non-crystalline In–Ga–Zn oxide with [In]:[Ga]:[Zn] = 3:2:1, O atom (bonded to 2 In, 1 Ga and 1 Zn; 2.84 Å from the defect) at interstitial H (charge +1; as a hydroxyl; nearest metals Ga at 2.4 Å, In at 2.6 Å, Ga at 2.7 Å, Ga at 3.1 Å and Ga at 3.2 Å) / LAK on r²SCAN geometries (remark: such values missed their lab check; a learned potential made the glass; includes a lasting rearrangement of the glass) / quadrupole coupling C_Q of ¹⁷O: -2.35 MHz
diamond (C), aluminum-boron pair (Al_C–B_C), charge +1, spin 1/2, about Cs symmetry, nucleus: C with 4 C at 1.53 to 1.54 Å, 2.37 Å from the atom with the most spin, mean of 2 alike / r²SCAN on HSE06 geometries (remark: probably depends on the cell's size; in a test radical the isotropic part was over 25% off the all-electron value) / isotropic ¹³C hyperfine coupling a: 10.4 MHz / axial ¹³C hyperfine coupling b (A∥ = a + 2b): 4.37 MHz
InP (space group F-43m), cleavage on the (100) plane, cut between atomic planes 1.48 Å apart, with P outermost on one side and In on the other / r²SCAN / largest atomic magnetic moment (at a rigid opening of 1.4 Å): 0.13 μB / largest atomic magnetic moment (at a rigid opening of 1.9 Å): 0.20 μB / largest atomic magnetic moment (at a rigid opening of 2.6 Å): 0.24 μB / largest atomic magnetic moment (at a rigid opening of 3.6 Å): 0.16 μB
wurtzite AlN(0001) capacitor with short-circuited Pt(111) electrodes, 8 cation planes thick, fcc Pt strained to fit the film, abrupt single-domain model, with 1/3 N removed and 1/3 O added for each outermost cation at its top interface / TASK on r²SCAN+rVV10 geometries (remark: not checked against measurements; an electrode reconstructed) / difference between the polarities in the two interfaces' mean electron barrier (polarized up minus down): -0.42 eV
the aqueous oxidation of the Si-Ge bond of Si(OH)2F-GeH3 (a cluster model of SiGe) by peracetic acid, 3 further explicit waters, etchant at 1 mol/L, multistep oxidation / ωB97M-V/SMD//B3LYP-D4 (remark: this method missed its lab check; ωB97M-V's barriers for Ge and SiGe are far above those from measured etch rates) / gas-phase electronic part of the Gibbs energy barrier at 25 °C: -15.3 kJ/mol / continuum solvation part of the Gibbs energy barrier at 25 °C: 17.2 kJ/mol / zero-point part of the Gibbs energy barrier at 25 °C: 7.5 kJ/mol / thermal enthalpy part of the Gibbs energy barrier at 25 °C: -4.1 kJ/mol / entropic (-TΔS) part of the Gibbs energy barrier at 25 °C: 62.9 kJ/mol
hexagonal NbB2 (space group P6/mmm, no. 191), interstitial fluorine (F_i), energetically preferred site, F with 1 neighboring B / r²SCAN (remark: the real crystal is probably full of vacancies, unlike this ideal one) / vibrational energy ħω of F in the fixed host (lowest of three modes): 58 meV / vibrational energy ħω of F in the fixed host (middle of three modes): 58 meV / vibrational energy ħω of F in the fixed host (highest of three modes): 58 meV
a-InGaZnO4 functionalized with OH at 6.9 groups/nm², N atom (in C4H12N2Zr; bonded to 2 C and Zr, and to Ga of the surface) of the adsorbed product of the step O-H* + O-Zr(NMe2)3* → (O)2Zr(NMe2)2* + HNMe2 (earlier: Zr(NMe2)4 binds at O-H and loses NMe2 as HNMe2), coverage = 0.86/nm2 / r²SCAN+rVV10 (remark: one small patch, and a learned potential made the glass; the surface is metastable, as it has a lower form; the product may have lower forms) / shortest bond length N-C: 1.47 Å / longest bond length N-C: 1.48 Å / bond length N-Zr: 2.78 Å / bond length N-Ga (to the surface): 1.91 Å / height above the adsorbate-free surface's top heavy atom: 0.1 Å
hexagonal La2O3 (space group P-3m1), N on O's site next to Si on La's site, charge +2, at a 4-fold site of O, C1 symmetry, atom: the defect's N, with 1 O, 1 Si and 3 La as neighbours / r²SCAN / single-atom (Einstein) wavenumber (stiffest axis, with all other atoms held): 732 cm-1 / single-atom (Einstein) wavenumber (middle axis, with all other atoms held): 530 cm-1 / single-atom (Einstein) wavenumber (softest axis, with all other atoms held): 271 cm-1
non-crystalline In–Ga–Zn oxide with [In]:[Ga]:[Zn] = 1:3:2, O atom (bonded to 2 In and 1 Ga; 2.61 Å from the defect) at an O vacancy (charge +2; the missing O was bonded to 2 Ga and 1 Zn; nearest metals Ga at 2.0 Å, Zn at 2.2 Å, Ga at 2.2 Å, Ga at 2.9 Å and Ga at 2.9 Å) / HSE06 on r²SCAN geometries (remark: such values missed their lab check; a learned potential made the glass) / quadrupole coupling C_Q of ¹⁷O: 5.19 MHz
α-cristobalite SiO2(101) with 4.9 single silanols per nm², band of the bend of OH bonded to Si (mixed with the Si-O stretch of OH bonded to Si; motion of the slab's own bonds; the higher in wavenumber of 2 such; one mode per cell) at the reacting site before the step O-SiMe3* + [AlMe2(OiPr)]2 → O-Al2Me3(OiPr)2* + SiMe4 (earlier: SiMe3(NMe2) binds at O-H and loses NMe2 as HNMe2), 1.6 nm² cell / GGA-PBEsol (remark: such values missed their lab check in r2SCAN+rVV10) / harmonic wavenumber: 966 cm-1
surface reaction (CH3)2NNH2_ads → N(CH3)2_ads + NH2_ads on Mo(110) with a Cl precoverage of 8.0 × 10¹⁴ atoms/cm², A = 1.12 nm² / RPBE//rev-vdW-DF2 (remark: the barrier may be too high, as the path starts above the reactants' lowest state; the layer rearranges into a higher form than its reference, and a lower one may exist) / energy of the transition state relative to the gas-phase reactant: 2.19 eV / energy of the transition state less that on the clean surface, both relative to the gas: 2.48 eV
clean monoclinic HfO2(001) surface, O atom (bonded to C, and to Hf of the surface) of intact adsorbed CO2, coverage = 0.95/nm2 / PBEsol ΔSCF on r²SCAN+rVV10 geometries (remark: its lab check passed, but had no case like this; the surface is metastable, as it has a lower form) / core-level O 1s binding energy (from the vacuum level of the adsorbate-free surface, calibrated to one measured line): 538.04 eV / core-level O 1s binding-energy shift (relative to the substrate's own line): 1.86 eV
pre-reaction complex of the gas-phase protolysis InClI2 + HI → InI3 + HCl, S = 0 / PW6B95-D3(BJ)//ωB97X-D3(BJ) (remark: not checked against measurements) / enthalpy at 298 K relative to the separated reactants: -24.2 kJ/mol
gas-phase dissociative electron attachment e⁻ + Ti(NHMe)(NMe2)3 → Ti(NHMe)(NMe2)2⁻ + NMe2 / r²SCAN-D4//ωB97X-D3(BJ) (remark: not checked against measurements; a ground state's spin is unsure) / thermochemical threshold energy at 0 K: 3.36 eV
bare zinc-blende ZnS(110), etch step SOCl2(g) → Cl (on 1 Zn) + SOCl (on 1 S) (SOCl2 breaking its S-Cl bond), 1.22 nm² cell / RPBE//r²SCAN+rVV10 (remark: not checked against measurements) / adsorption energy before reaction (negative if bound): 0.22 eV / reaction energy (from the separated reactants to the product): 0.56 eV
aqueous reaction H14F2Si10 (SMILES F[Si]1(F)[SiH]2[SiH2][SiH]3[SiH2][SiH]([SiH2]2)[SiH2][SiH]1[SiH2]3) + NH2OH → H17F2NOSi10 (SMILES NO[Si](F)(F)[SiH]1[SiH2][SiH]2[SiH2][SiH2][SiH2][SiH]([SiH2]2)[SiH2]1), 1 molar in pure water, molecules treated as undissociated, explicit solvent omitted / ωB97M-V/SMD//B3LYP-D4 (remark: checked against only a few measurements) / Gibbs energy of reaction at 25 °C: -69.5 kJ/mol / electronic energy of reaction: -110.1 kJ/mol
4H-SiC (space group P63mc, no. 186), interstitial chromium (Cr_i), 4H, q = +1, 1 unpaired spin(s) / GGA-PBEsol / on-site force constant of Cr (softest direction): 20.1 eV/Å² / on-site force constant of Cr (intermediate direction): 30.6 eV/Å² / on-site force constant of Cr (stiffest direction): 30.6 eV/Å²
tetragonal (P42/nmc) HfO2 with La on 6.25% of the cation sites and W on 3.12% of the cation sites, stress-free, one quasi-random Hf29La2WO64 cell / GGA-PBEsol (remark: not checked against measurements; the tetragonal cell is distorted, and is tetragonal only on average) / mean optical permittivity: 5.20
uncovered (0001) face of cobalt, surface Co atom (bonded to H and 9 Co; level with the adsorbate-free surface's top heavy atom; one of 2 alike) beside the adsorbed product of the step NH3 → NH2* + H* (NH3 dissociates at a bond to H), coverage = 1.19/nm2 / r²SCAN on r²SCAN+rVV10 geometries (remark: the product may have lower forms) / Bader charge of Co (ground state): 0.06 e / Bader charge of Co (with the core hole, counting its charge): -0.06 e / local spin moment of Co (ground state): 1.83 μB / local spin moment of Co (with the core hole): 0.48 μB
distorted form of the adsorbate-free c-TaN(100) surface, F atom (bonded to C; one of 3 alike) of intact adsorbed CF3COOH, coverage = 0.65/nm2 / r²SCAN+rVV10 (remark: the thin slab distorts; the surface is metastable, as it has a lower form) / bond length F-C: 1.35 Å / height above the adsorbate-free surface's top heavy atom: 2.8 Å
GaN/SiO2 heterostructure formed on the polar surfaces of GaN, Ga atom (bonded to 4 N at 1.83 to 1.94 Å; 1.8 Å from the defect's centre; 1.6 Å into the GaN from the interface at the N face (000-1) of GaN) at an N dangling bond (backed by three Ga) (charge -1; 1.0 Å into the GaN from the interface at the N face (000-1) of GaN) in a stack / PBEsol ΔSCF on HSE06 geometries (remark: atoms' shifts narrowly missed their lab check; one small model of the interface) / core-level Ga 2p binding-energy shift (relative to the mean line inside the GaN without the defect): -1.07 eV / initial-state part of the Ga 2p shift (relative to the mean line inside the GaN without the defect): -1.13 eV / final-state (screening) part of the Ga 2p shift (relative to the mean line inside the GaN without the defect): 0.06 eV
In-Ga-O in the amorphous phase (In:Ga at. ratio 2:1), In atom (with a share of the trapped electrons; neighbours O at 2.17, 2.23, 2.23 and 2.28 Å; nearest metal In at 3.07 Å; 5.59 Å from the defect) at interstitial H (charge -1; as a hydroxyl; nearest metals In at 2.6 Å, In at 2.6 Å, Ga at 2.8 Å, Ga at 2.9 Å and In at 2.9 Å) / HSE06 ΔSCF on r²SCAN geometries (remark: not checked against measurements; a learned potential made the glass; it may ionize in a larger cell; metals trap two of the electrons, and in HSE06 such forms are almost never as stable as charge +1; includes a lasting rearrangement of the glass; without the cell's charged background, about 0.2 eV higher per unit of positive charge) / core-level In 3d binding-energy shift (relative to its element's mean in the defect-free film): -0.66 eV
vanadium at the coincidence-lattice interface of ruthenium (0001) with the titanium-terminated (111) face of TiN, optimal segregation site, A = 1.01 nm² per solute, coincidence lattice of 16:13 surface meshes, azimuthal rotation 13.9°, TiN strained by 0.3% and 0.3% / r²SCAN (remark: an idealized interface, with no sites tried inside the TiN) / shortest V-Ru distance from the solute: 2.56 Å / Bader charge of the V solute: 1.18 e / Hirshfeld magnetic moment of the V solute: 0.00 μB / Voronoi volume of the V solute: 13.4 Å³
germanium (100)-(2×1) with a single iodine on each dimer atom, etch step (*Ge)2(*GeI)GeI + H(g) → Ge-H-Ge, with the radical bridging the two atoms whose bond has parted (H• breaking the Ge-Ge back bond), cell area 1.28 nm² / HSE06-D3(BJ)//r²SCAN+rVV10 (remark: not checked against measurements; a structure isn't fully relaxed; its electronic state is in doubt) / reaction energy (from the separated reactants to the product): -0.91 eV
wurtzite GaN co-doped with Be (25% of cation sites) and Hf (25% of cation sites), fully relaxed, one Ga24Be12Hf12N48 SQS, lowest unconstrained polarization switching pathway found for 48 f.u. / r²SCAN+rVV10 / volume per cation site (at the transition state): 22.73 Å³ / c/a ratio (at the transition state): 1.532 / computed band gap (at the transition state): 2.47 eV
cubic HfN (space group Fm-3m, no. 225), random distribution of Mo on the Hf sublattice, 24% of Hf sites, equivalent to 12.0 per 100 total lattice sites, no thermal vibrations, isotropic average / r²SCAN + Kubo-Greenwood on PBEsol geometries (remark: the true value may be far higher, owing to localization; functionals differ widely on it) / residual resistivity: 325 μΩ cm / residual resistivity per defect concentration: 27 μΩ cm per % of sites
an O vacancy near the interface of amorphous SiO2 on β-Ga2O3(010), 0.8 Å into the β-Ga2O3 from interface 1, at a site bonded to 2 Ga + 1 Si / HSE (remark: one site in one model; a metastable level; includes a wider rearrangement of the stack; this method missed its lab check; includes rebonding) / vertical level above valence band of β-Ga2O3 (charge +1 to +2): 1.23 eV / relaxation energy after the vertical transition (charge +1 to +2): 1.93 eV / mass-weighted displacement ΔQ between the charge states (+2/+1): 9.4 amu^½ Å
reaction Zr(CH3CH(CH2)CH3)Br3* + H* → ZrBr3* + CH3CH(CH3)CH3* on Al-terminated D023-ZrAl3(110) / RPBE//rev-vdW-DF2 / activation barrier from the separately adsorbed reactants: 0.55 eV
non-crystalline In–Ga–Zn oxide with [In]:[Ga]:[Zn] = 1:4:1, In atom (neighbours O at 2.11, 2.14, 2.19, 2.21, 2.33 and 2.45 Å; nearest metal Ga at 3.04 Å; 4.19 Å from the defect) at an O vacancy holding one H (charge 0; as H on metal; the missing O was bonded to 2 Ga and 1 Zn; nearest metals Ga at 1.8 Å, Ga at 1.9 Å, Zn at 2.1 Å, Zn at 3.5 Å and In at 3.7 Å) / LAK on r²SCAN geometries (remark: not checked against measurements; a learned potential made the glass; it may ionize in a larger cell; the isotropic part lacks core polarization; this form is never the stable one in HSE06) / isotropic ¹¹⁵In hyperfine coupling: 51.3 MHz / principal ¹¹⁵In hyperfine value (smallest in size): 50.7 MHz / principal ¹¹⁵In hyperfine value (middle in size): 50.8 MHz / principal ¹¹⁵In hyperfine value (largest in size): 52.3 MHz
B/Y co-doped rocksalt AlN with 4.17% B and 4.17% Y on the cation sites, no applied stress, one SQS realization with cell contents Al44B2Y2N48 / r²SCAN+rVV10 / volume per cation site: 17.13 Å³
Ga-Zn-O in the amorphous phase (Ga:Zn at. ratio 1:5), Zn atom (bonded to 3 O; to 4 O without the defect; 2.11 Å from the defect) at an O vacancy (charge 0; the missing O was bonded to 2 Ga and 1 Zn; nearest metals Ga at 1.5 Å, Ga at 1.5 Å, Zn at 2.1 Å, Zn at 3.0 Å and Zn at 3.4 Å) / LAK on r²SCAN geometries (remark: such values missed their lab check; a learned potential made the glass) / quadrupole coupling C_Q of ⁶⁷Zn: 40.5 MHz
interstitial H near the Al2O3/Al0.25Ga0.75N(0001) interface, interface 1: amorphous Al2O3 on the (0001) Ga-terminated face of Al0.25Ga0.75N, site 5.1 Å into the Al2O3, bonded to 1 O at q = +1, to 2 Al at q = -1 / HISS (remark: one site in one model; its depth differs with its charge; the same calculation in HSE06 missed its lab check) / transition level above valence band of Al0.25Ga0.75N (+1/-1): 3.72 eV